Computed values

crystal & symmetry & case & theory & remark & result & experiment \\
\hline
Bi$_2$TeI & R$\bar{3}$m & substitutional arsenic impurity at the tellurium site (AsTe), 1-in-8 replacement & r2SCAN+D3(BJ) & - & unit cell dimension a 4.372 Å; cell length c 54.19 Å; average distance from the dopant site to its 3 nearest neighbors 2.832 Å; lattice volume change on a per-atom basis -2.311 % & - \\
K$_3$TaNb$_2$O$_9$ (potassium tantalum niobium oxide) & P4mm & neutral niobium vacancy defect (VNb) (site 2 of 2), 30 atoms per supercell, pure elements as reference & SevenNet-l3i5 (machine-learned potential) & - & formation energy 15.93 eV & - \\
rutile-type NiF$_2$ & - & neutral fluorine vacancy defect (VF), supercell size: 24 atoms & PBEsol+U & - & total magnetic moment per cell 0.996 μB; maximum local spin moment 1.854 μB & - \\
In$_4$Ga$_2$Se$_3$S$_3$ & - & sheet & PET-MAD-S 1.6 (machine-learned potential) & - & formation energy per atom -0.67 eV atom⁻¹ & - \\
BaSrZr$_2$O$_6$ (barium strontium zirconium oxide) & Amm2 & - & DFT (PBEsol) & - & unit cell dimension a 8.308 Å; cell parameter along the b axis 5.877 Å; cell length c 5.896 Å; theoretical density 5.808 g/cm³; mean nearest-neighbor separation 2.205 Å; avg. distance from Ba to its 12 NNs 2.966 Å & - \\
beta-TiCl$_3$ & - & neutral titanium vacancy defect (VTi), titanium-rich, 24 atoms/cell & PBE+D3(BJ) & - & formation energy 2.46 eV & - \\
GeBiSbTe4 & C2/m & sheet, 1 layer & r2SCAN+rVV10 & - & ionization potential 5.18 eV & - \\
Ru2RhAl3 & P-3m1 & - & MACE-MPA-0 (machine-learned potential) & - & formation energy per atom -0.85 eV atom⁻¹ & - \\
HfO$_{6}$RuSr$_{2}$ & I4/m & Pb substituting for Sr, 1 out of 6 & SevenNet-0 (machine-learned potential) & - & substitution energy E$_{sub}$ 4.13 eV & - \\
Mg2ZnHgSeTe3 & Pm & - & DFT (PBE) & doubtful: it includes the strain energy of another functional's geometry & mixing energy relative to Mg$_2$Hg$_2$SeTe$_3$ and Mg$_2$Zn$_2$SeTe$_3$ in the Pm structure 6.792 meV/atom & - \\
PbTi3 & P63/mmc & (0001) surface, 4.7 Å film & DFT-LDA & - & mean nearest-neighbor separation 2.703 Å; slab thickness d between the centres of the outermost atoms 3.172 Å; closest atom–atom distance 2.607 Å & - \\
C40 NbSi$_2$ & P6$_4$22 & (0001)-oriented surface, 11.0 Å thick film & DFT-LDA & - & WF 4.32 eV & NbSi2 (P6222): work function 4.34 eV \\
Hf$_3$Ti$_3$Cr$_2$N$_8$ (hafnium titanium chromium nitride) & Immm & - & vdW-DF2 & - & net magnetic moment μ 0.32 μB per atom & - \\
Sc2AlN3 & P-3m1 & (10-10) surface, 10.8 Å film & DFT (PBE) & - & calculated minimum direct energy gap 1.026 eV & - \\
PdAs$_2$ (palladium arsenide) & Pa$\bar{3}$ & substitutional antimony impurity at the arsenic site (SbAs), 1-in-16 replacement & DFT (PBE) & - & unit cell dimension a 6.109 Å; average distance from the dopant site to its 4 nearest neighbors 2.621 Å; lattice volume change on a per-atom basis 1.661 % & - \\
In$_3$AlSb$_4$ (indium aluminum antimonide) & Pmm2 & - & DFT (PBE) & - & cell volume per atom 34.8 Å^3/atom & - \\
CuSn4 & Ccce & (110) surface, 5.5 Å film & DFT (PBEsol) & doubtful & DOS near E$_F$ (about ±0.2 eV) 0.420 states/eV per atom & - \\
TiPdGe & P-62m & - & DFT (PBEsol) & doubtful & DOS near E$_F$ (about ±0.2 eV) 0.506 states/eV per atom & - \\
MnP-type PdSi & - & - & revPBE & - & DOS near E$_F$ (about ±0.2 eV) 0.238 states/eV per atom & - \\
In$_4$AlP$_4$Sb & I$\bar{4}$ & (100)-oriented surface, 18.7 Å thick film & DFT (PBEsol) & - & γ$_{surf}$ 0.84 J m⁻² & - \\
hcp Ni & - & (0001)-oriented surface, 15.9 Å thick film & WC & - & net magnetic moment μ 0.64 μB per atom & - \\
Bi$_2$O$_2$Se & I4/mmm & (101)-oriented surface, 7.5 Å thick film & HSE06@PBE & - & calculated band-gap energy 2.49 eV & - \\
Sn2STe & R-3m & (11-20) surface, 4.3 Å film & DFT (PBEsol) & - & ionization potential 4.79 eV & - \\
andalusite (Al$_2$SiO$_5$) & - & neutral oxygen vacancy defect (VO) (site 2 of 4), supercell size: 32 atoms & DFT (r2SCAN) & - & maximum host-atom displacement Δr$_{max}$ 0.311 Å & - \\
Sr$_2$SnS$_4$ (strontium tin sulfide) & Ama2 & neutral strontium vacancy defect (VSr) (7-fold site), 28 atoms per supercell, pure elements as reference & DFT (r2SCAN) & - & formation energy 6.63 eV & - \\
GaAl$_5$Sb$_4$As$_2$ & Pm & - & DFT (PBE) & - & cell volume per atom 27.8 Å^3/atom & - \\
CuInP$_2$Se$_6$ & P$\bar{3}$1c & sheet, 2-layer stack & PBE+D3(BJ) & - & ionization potential 5.65 eV & - \\
In$_2$GaSbAs$_2$ & P3m1 & (11$\bar{2}$0)-oriented surface, 4.4 Å thick film & DFT-LDA & doubtful: it includes the strain energy of another functional's geometry & γ$_{surf}$ 0.52 J m⁻² & - \\
PtMn & P4/mmm & (110) surface, 10.1 Å film & DFT (r2SCAN) & not the ground state & mean nearest-neighbor separation 2.671 Å; slab thickness d between the centres of the outermost atoms 8.565 Å; closest atom–atom distance 2.613 Å & - \\
TlGa$_3$Ge$_4$Te$_4$ & P1 & neutral native gallium interstitial ($\mathrm{Ga_{i}}$), supercell size: 24 atoms & rVV10 & - & maximum host-atom displacement Δr$_{max}$ 0.164 Å & - \\
LuCu5 & F-43m & Pt substituting for Cu (6-fold site), 1 in 20 & DFT (PBEsol) & doubtful: it includes the strain energy of another functional's geometry & substitution energy E$_{sub}$ -1.04 eV & - \\
θ-TaN & P$\bar{6}$m2 & (11$\bar{2}$0)-oriented surface, 8.8 Å thick film & DFT (PBEsol) & - & WF 4.50 eV & TaN (phase not stated): work function 4.3 eV (film, approximate, gate metal) \\